DFT results

We ran PBEsol+DMFT on a sheet of MnPt₃O₈ and found that its largest lasting moment of a d shell in the paramagnet is 3.012 μB and its largest instantaneous moment of a d shell is 3.196 μB.

When a Ta(Cr) center (site 3 of 3) in Ba₅Cr₅O₁₄ (space group P3̄m1) (1 in 5) is calculated with PBEsol+DMFT (remark: not the ground state), the largest lasting moment of a d shell in the paramagnet is 2.884 μB and the largest instantaneous moment of a d shell is 3.035 μB.

When Zr₃Hf₂TiGeSi₂ (space group Amm2) is calculated with PBEsol+DMFT, the largest lasting moment of a d shell in the paramagnet is 0.096 μB, the largest instantaneous moment of a d shell is 1.628 μB and the mass enhancement of the quasiparticles is 1.040.

When Zn substituting for Cu in Cu2CoGeS4 (space group I-42m) (1 in 8) is calculated with PBEsol+DMFT (remark: not the ground state), the largest lasting moment of a d shell in the paramagnet is 2.779 μB and the largest instantaneous moment of a d shell is 2.836 μB.

We ran PBEsol+DMFT on Sr₂CuSO₂ (space group Immm) and found that its largest lasting moment of a d shell in the paramagnet is 0.021 μB, its largest instantaneous moment of a d shell is 0.498 μB and its mass enhancement of the quasiparticles is 1.017.

We ran PBEsol+DMFT on a (010) film of TaMoSi (about 12 Å thick ({100} on the underlying tetragonal axes)) and found that its largest lasting moment of a d shell in the paramagnet is 0.313 μB, its largest instantaneous moment of a d shell is 1.830 μB and its mass enhancement of the quasiparticles is 1.089.

We ran PBEsol+DMFT on a Fe(Ni) center (5-fold site) in Y₂CoNi₃As₄ (space group C222) (1 in 9) and found that its largest lasting moment of a d shell in the paramagnet is 0.671 μB and its largest instantaneous moment of a d shell is 1.695 μB.

When TiNbCo₂Pt₂Al₂ (space group C222) is calculated with PBEsol+DMFT, the largest lasting moment of a d shell in the paramagnet is 0.488 μB, the largest instantaneous moment of a d shell is 1.713 μB and the mass enhancement of the quasiparticles is 1.601.